Computed values

Within HSE06//r²SCAN+rVV10, the reaction HF(g) → F(surface) + 1/2 H2(g) on F-covered GaAs(110) at a coverage of 17.7 F atoms/nm², starting from the clean surface (A = 1.35 nm² per surface cell) (remark: r2SCAN+rVV10 missed its lab check on metals; a rebuilt layer, which a real surface needn't reach) is found to have a ΔE_r averaged over coverage from 0 to this value of -0.35 eV.
The reaction 1/2 Cl2(g) → Cl(surface) on bare buckled-dimer Ge(100), p(2×2) cell, following chlorine adsorption to 9.4 × 10¹⁴ cm⁻² (A = 1.28 nm² per surface cell) was studied in HSE06//r²SCAN+rVV10 (remark: r2SCAN+rVV10 missed its lab check on metals; a rebuilt layer, which a real surface needn't reach), where its ΔE_r averaged over coverage from 0 to this value equals -1.67 eV and its average ΔE of reaction over the coverage range from 7.8 per nm² to the present coverage equals -1.22 eV.
The reaction N(surface) + 3 HF(g) → 3 F(surface) + NH3(g) on F-substituted AlN(0001) (4.0 N per nm² → 3 F each, F/Al_top = 3/4) (A = 1.00 nm² per surface cell) was studied in r²SCAN+rVV10 (remark: not checked against measurements; a rebuilt layer, which a real surface needn't reach; the polar slab has an unscreened field), where its ΔE_r averaged over coverage from 0 to this value equals -4.71 eV and its average ΔE of reaction over the coverage range from 3.0 per nm² to the present coverage equals -4.35 eV.
Within HSE06//r²SCAN+rVV10, the reaction HF(g) → HF(surface, split or whole) on reconstructed alpha-cristobalite SiO2(101) slab with NH2, 2.5 HF per nm² adsorbed (A = 1.63 nm² per surface cell) (remark: not checked against measurements; the surface is metastable, as it has a lower form) is found to have a ΔE_r averaged over coverage from 0 to this value of -1.13 eV and an average ΔE of reaction over the coverage range from 1.2 per nm² to the present coverage of -1.18 eV.
The reaction 1/2 F2(g) → F(surface) on tungsten (100) surface, bare before adsorption, with 2.5 × 10¹⁴ F atoms/cm² adsorbed (A = 0.80 nm² per surface cell) was studied in rev-vdW-DF2//r²SCAN+rVV10 (remark: r2SCAN+rVV10 missed its lab check; r2SCAN+rVV10's magnetism here may be an artefact), where its ΔE_r averaged over coverage from 0 to this value equals -4.49 eV and its average ΔE of reaction over the coverage range from 1.2 per nm² to the present coverage equals -4.55 eV.
The reaction O(surface) + H2S(g) → S(surface) + H2O(g) on initially bare rutile SnO2(110), after replacing 0.8 O per nm² by S (A = 1.29 nm² per surface cell) was studied in r²SCAN+rVV10 (remark: not checked against measurements; sensitive to the slab's thickness), where its ΔE_r averaged over coverage from 0 to this value equals -0.70 eV.
Within rev-vdW-DF2//r²SCAN+rVV10, the reaction O(g) → O(surface) on initially bare Ag(100), after adsorbing 0.8 O per nm² (1.33 nm² cell) (remark: r2SCAN+rVV10 missed its lab check) is found to have a ΔE_r averaged over coverage from 0 to this value of -3.87 eV.
Within rev-vdW-DF2//r²SCAN+rVV10, the reaction H(g) → H(surface) on initially bare ZrN(100), after adsorbing 19.1 H per nm² (0.84 nm² cell) (remark: not checked against measurements; a rebuilt layer, which a real surface needn't reach) is found to have a ΔE_r averaged over coverage from 0 to this value of -2.45 eV.